Computed values

With HISS, we obtain for an extra hydrogen atom in an interstitial position near the SiO2/SiC(1-100) boundary (4H polytype) (2.9 Å into the 4H-SiC from interface 1, bonded to 1 C + 1 Si at charge +1, bonded to 3 Si at charge -1) (remark: one site in one model; shallow levels aren't counted; its depth differs with its charge) a favoured charge state with the Fermi energy at the 4H-SiC VBM of 1 e and a defect charge state with the Fermi level at the conduction band edge of 4H-SiC of -1 e.